According to r2SCAN molecular dynamics, the recoil ejection of MoCl5 from the surface of 1L MoS2 + 8.6 Cl nm⁻² (single trajectory, recoil energy 1.24 eV, whole MoCl5 group kicked along the outward surface normal, 1 Mo–S bond to the surface, group's Mo atom 1.66 Å below the topmost atom, 1.40 nm² cell, 0 K) has a MoCl5 displacement along the outward normal at t = 58.47 fs of 0.510 Å, a MoCl5 displacement along the outward normal at t = 139.15 fs of 1.01 Å, a MoCl5 displacement along the outward normal at t = 253.81 fs of 1.51 Å, a MoCl5 displacement along the outward normal at t = 385.46 fs of 2.01 Å, a MoCl5 displacement along the outward normal at t = 529.84 fs of 2.50 Å and a MoCl5 displacement along the outward normal at t = 665.73 fs of 3.00 Å.